Calculated properties

Formula	Symmetry	Case	Method	Remark	Result
SrMnRhAs2	F222	-	r²SCAN	-	bulk modulus B 64 GPa
cubic Ge$_3$P$_4$	Fd$\bar{3}$m	-	rev-vdW-DF2	-	volume 19.9 Å3/atom
HfZrS4	P2/m	-1% uniaxial strain along [010]	r2SCAN+rVV10	-	E$_{strained}$ − E$_{unstrained}$ 1.009 meV per atom; σ (uniaxial, tension positive) -1.425 GPa
monoclinic Cd$_2$Cs$_4$SeS$_3$	Cm	-	GGA-PBEsol	-	bulk modulus B 21 GPa
Ba1 Fe2 P4 Rh2 Sr1	C222	-	GGA-PBEsol	-	volume 17.7 Å3/atom
NbNiSi	P4/nmm	-	r²SCAN	-	E$_{form}$ -0.72 eV atom⁻¹
Sn3InO	Pm-3m	+2% biaxial strain in the (001) plane	r²SCAN	-	near-Fermi-level density of states (DOS, window half-width ≈ 0.2 eV) 0.388 states/eV per atom; E$_{strained}$ − E$_{unstrained}$ 5.858 meV per atom; average in-plane stress (σ$_{xx}$ + σ$_{yy}$)/2 (tensile > 0) 1.990 GPa
1T-PtSe$_2$	-	+1.5% shear deformation between [11$\bar{2}$0] and [0001]	HSE06+D3(BJ)	doubtful: it relaxed to a cell whose proportions differ from the given one's by over 8%	near-Fermi-level density of states (DOS, window half-width ≈ 0.2 eV) 0.175 states/eV per atom; mean carrier speed at the Fermi energy 3.918 10⁵ m/s; E$_{strained}$ − E$_{unstrained}$ 0.788 meV per atom; shear stress component 0.927 GPa